r²SCAN run on BaMgZnSi2 (No. 119) finished: abs(CQ) for Mg = 2.85 MHz, position of the highest-frequency peak in the magnesium NQR spectrum = 0.854 MHz, principal EFG component Vzz at the Zn site = -0.99 ×10²¹ V/m², asymmetry parameter of the electric field gradient at Zn = 0.00, abs(CQ) for Zn = 2.92 MHz, position of the highest-frequency peak in the zinc NQR spectrum = 0.877 MHz
r²SCAN run on MgHfZnIn (No. 47) finished: B0 = 88 GPa
r²SCAN run on Ti10C9 (C2/c) finished: mean atoms-in-molecules (AIM) charge on Ti = 1.69 e, mean atoms-in-molecules (AIM) charge on C = -1.87 e
r2SCAN+U run on Ge2W9O27 (No. 8) finished: total spin magnetization with SOC = 0.99 μB per formula unit
r²SCAN run on CaPd3Sn (No. 63) finished: absorption cross section per unit volume of a small sphere in water from 400 to 700 nm = 24 μm²/μm³, absorption cross section per unit volume of a small sphere in water from 700 to 1350 nm = 5.4 μm²/μm³
HSE06 run on Li4SrN2 (No. 141) finished: calculated band gap = 1.83 eV
HSE06 run on CuMnSe2 (P-42m) finished: calculated energy gap for one spin direction = 3.03 eV
r²SCAN run on TmPdAl (No. 62) (remark: metallic, and in good metals electrons carry most of the heat) finished: ratio of bulk modulus to shear modulus = 2.95, longitudinal speed of sound = 4.27 km s⁻¹, vt = 2.06 km s⁻¹, mean sound velocity vm = 2.32 km s⁻¹, T_Debye = 258 K, minimal lattice thermal conductivity (k_min) = 0.65 W/mK
r²SCAN run on Pd2Se3 (No. 60) finished: V/N = 19.8 Å³ per atom
r2SCAN+rVV10 run on BaCuSnSb (No. 63) finished: mean atoms-in-molecules (AIM) charge on Ba = 1.25 e, mean atoms-in-molecules (AIM) charge on Cu = -0.33 e, mean atoms-in-molecules (AIM) charge on Sn = -0.21 e, mean atoms-in-molecules (AIM) charge on Sb = -0.70 e
r2SCAN+U run on Mg2Nb2VO8 (No. 15) finished: logarithmic derivative of the magnetic moment with respect to volume = 0.30, modulus of hydrostatic compression = 149 GPa
r2SCAN+rVV10 run on Ba2Au (No. 12) finished: product of resistivity and electron mean free path along the least favourable axis = 38.3 ×10⁻¹⁶ Ω m², degree of spin polarization of the current = 3 %